DFT results

Task: estimate the LAK with a full core hole on r2SCAN geometries result for an O atom (neighbours Ga at 1.84 Å (which has 4 O), Ga at 1.87 Å (4 O), In at 2.18 Å (6 O)) in amorphous InGaZnO4 of low density (5.53 g/cm³) (defect-free, quenched sample 4, 1 eV broadening, energy scale calibrated to ZnO's measured peak) (remark: such values missed their lab check; a learned potential made the glass).
Answer: rising-edge energy at 0.25 Mb in the O K-edge absorption spectrum 532.53 eV, center of gravity of the O K-edge absorption from 528 to 548 eV 538.54 eV, 1st peak energy in O K-XANES (of 3 peaks) 534.2 eV, O K-edge absorption peak energy (2nd of 3 peaks) 536.6 eV and O K-edge XAS peak energy E_peak (3rd of 3) 545.6 eV